Calculated properties

- (310) Cu2Mg3 surface (space group P42/mnm, No. 136): r2SCAN meta-GGA specific surface energy 1.09 J/m^2
- (310) Sn2AlCu2Li4BS10 surface (space group P2221, No. 17): r2SCAN meta-GGA specific surface energy 0.49 J/m^2
- (101) Zr2Si surface (space group I4/mcm, No. 140): r2SCAN+rVV10 E_vac − EF 3.34 eV
- MgLaB5O10 (space group P21/c, No. 14): HSE06 hybrid DFT calculated bandgap 7.80 eV
- (0001) Hf6TlNa2N9 surface (space group P-31m, No. 162): GGA-PBEsol ionisation energy 2.62 eV
- L12 Al3Y (space group Pm-3m, No. 221): r2SCAN meta-GGA shear modulus 71 GPa, tensile modulus 166 GPa
- MoLu2O6 (space group C2/c, No. 15): r2SCAN meta-GGA shear modulus 58 GPa, tensile modulus 152 GPa
- SrRh2O4 (space group Pnma), elements: metals: r2SCAN meta-GGA ΔE for the lowest-energy site swap of two unlike atoms 3.73 eV
- (10-1) V6Sc4C9 surface (space group P2/m, No. 10): r2SCAN meta-GGA specific surface energy 1.92 J/m^2
- Hf2Sb (space group I4/mmm): r2SCAN meta-GGA net magnetic moment μ 0.00 Bohr magnetons per atom
- Bi4Te5 (space group C2/m): r2SCAN+rVV10 saturation magnetization 0.00 T, magnetic energy difference ΔE = E_other − EFM (lowest-energy other order) -16 meV per magnetic atom
- BaHf12Se8 (space group P4/mmm): r2SCAN meta-GGA shear modulus 30 GPa, tensile modulus 75 GPa
- AlZnSbTe (space group Pmn21, No. 31): r2SCAN meta-GGA density 4.89 g/cm3, ΔE vs. competing phases 9 meV per atom, cohesion energy 2.88 eV per atom
- Al2ZnRh (space group Cmme, No. 67): r2SCAN meta-GGA enthalpy of formation -0.58 eV per atom
- AgLiKSbS4 (space group P-421m, No. 113): r2SCAN meta-GGA shear modulus 13 GPa, tensile modulus 35 GPa
- HAsO3 (space group P-1, No. 2), scheme: MBD, parts: layers: HSE06 without dispersion (on r2SCAN+D4's structures) HSE06 exfoliation energy without dispersion correction 22.6 meV/Å^2
- V31O49 (space group P1, No. 1): r2SCAN meta-GGA enthalpy of formation -2.62 eV per atom
- CoGe (space group Pnma, No. 62): r2SCAN meta-GGA mean atomic volume 13.1 Å^3/atom
- HgK2Se (space group Fm-3m, No. 225): HSE06 hybrid DFT calculated bandgap 2.49 eV
- (111) W4B3 surface (space group C2/m, No. 12): r2SCAN meta-GGA specific surface energy 2.50 J/m^2
- (111) PtNi surface (space group Fd-3m, No. 227): RPBE RPBE adsorption energy of H -0.48 eV, E_ads of OH (RPBE) -0.05 eV, ΔE_H* − ΔE_OH* from RPBE -0.43 eV
- Cu6Al19Se32 (space group P-4): r2SCAN meta-GGA calculated bandgap 0.00 eV
- Al3Cu2Ni (space group P-3m1, No. 164): r2SCAN meta-GGA enthalpy of formation -0.38 eV per atom
- PbLu4Bi7Te18 (space group P-3m1): r2SCAN+rVV10 density 7.55 g/cm3, ΔE vs. competing phases 36 meV per atom, cohesion energy 3.48 eV per atom, DOS at the Fermi level 0.21 per eV per atom
- ZnPt8 (space group P-3m1, No. 164): r2SCAN meta-GGA mean atomic volume 15.1 Å^3/atom
- TiCrN2 (space group R-3m, No. 166): r2SCAN meta-GGA maximum local moment m_max 2.23 μB, saturation magnetization 0.65 T, magnitude of the spin polarisation P at the Fermi energy 81 %, magnetic energy difference ΔE = E_other − EFM (lowest-energy other order) 132 meV per magnetic atom
- zircon-type VBiO4: r2SCAN+U shear modulus 38 GPa, tensile modulus 103 GPa
- Ta2SnO6 (space group C2/c, No. 15): r2SCAN+rVV10 enthalpy of formation -2.79 eV per atom
- GeTa4O12 (space group I-4, No. 82): r2SCAN meta-GGA bulk elastic modulus 152 GPa
- Ca2Y2As2SeS (space group I4/mmm): r2SCAN+rVV10 enthalpy of formation -2.07 eV per atom
- CoGe2O6 (space group P42/mnm, No. 136): r2SCAN meta-GGA bulk elastic modulus 258 GPa
- (102) chalcopyrite GaLiTe2 surface: r2SCAN meta-GGA specific surface energy 0.35 J/m^2